Computed values

DFT-r2SCAN run on K3NbSe2Te2 in Fmm2, (110) surface, 16.2 Å film finished: calculated bandgap = 1.6 eV
HSEsol run on Ca2LaAg2Ge2, (11-20) film, about 11 Å thick (on the ordered crystal's own axes), with Li for the outermost Ag finished: calculated bandgap = 0.0 eV
HSE12 run on Y3Sc2InN6 in C2/m, (100) surface, 15.0 Å film finished: calculated bandgap = 1.5 eV
HISS run on HfNb2Se6 in C2/m finished: calculated bandgap = 0.0 eV
DFT-HSE06 run on HfZrPd4In2 in P-6m2, (11-20) surface plane, film thickness 8.9 Å finished: calculated bandgap = 0.0 eV
DFT-HSE06 run on K2Pd2CoS4 in Fmmm, (1 1 0) surface plane, film thickness 7.9 Å (remark: doubtful) finished: calculated bandgap = 0.2 eV
HSE03 run on Sn4SSe7 in Cm, sheet, 1 layer finished: calculated bandgap = 1.3 eV
DFT-HSE06 run on K4In3GaS8 in P1 finished: calculated bandgap = 3.3 eV
TM run on RuPtZnAl in F-43m, (110) surface, 17.0 Å film finished: calculated bandgap = 0.0 eV
DFT-HSE06 run on distrontium cerate in Pbam finished: calculated bandgap = 4.3 eV
DFT-PBEsol run on V4Ru3Co in P4/mmm finished: calculated bandgap = 0.0 eV
HISS run on Cs3K2AuAs2 in R-3m finished: calculated bandgap = 1.8 eV
DFT-r2SCAN run on K2TeBr4I2 in C2/m, (001) surface, 12.9 Å film finished: calculated bandgap = 2.2 eV
DFT-PBEsol run on HgSnS in P2_1/m finished: calculated bandgap = 0.0 eV
TM run on Hg2SiTe4 in I-42m, (1 0 1) surface plane, film thickness 5.6 Å finished: calculated bandgap = 1.6 eV
MS-B86bl run on Sb2SnTeSe4 in P1 finished: calculated bandgap = 1.3 eV